Simulation summary

Task: estimate the r2SCAN+rVV10 result for Ag(001) on TaN-ended TaN(11−21) (ε-TaN structure).
Answer: ideal work of separation (W_sep) 2.02 J/m^2, W_adh (upper limit 2 × metal surface energy) 2.02 J/m^2, contact angle θ 56 ° and equilibrium interfacial distance d0 2.17 Å

Task: estimate the r2SCAN+rVV10 result for P63/mmc Sr(10-10) on Fm-3m RbBr(100) (remark: this method failed a lab check: work of separation).
Answer: separation work 0.24 J/m^2

Q: What does r2SCAN+rVV10 give for Tl(0001) in contact with Ta-terminated Ta2N(0001)?
A: The ideal work of separation (W_sep) is 2.26 J/m^2, the W_adh (upper limit 2 × metal surface energy) is 0.94 J/m^2, the contact angle θ is 0 ° and the equilibrium interfacial distance d0 is 2.51 Å.

Q: What does r2SCAN+rVV10 give for LaZn5(0001) (P6/mmm) on CaZn2P2(0001) (P-3m1) (remark: this method failed a lab check: work of separation)?
A: The separation work is 1.23 J/m^2.